Within DFT-PBEsol, the point defect Al(Zn) in ZnTe (charge state +1) is found to have an aluminum–tellurium distance for the 4 closest tellurium neighbors of 2.64 Å and a force constant k of the Al–Te stretch (4 nearest Te atoms) of 4.9 eV/Å².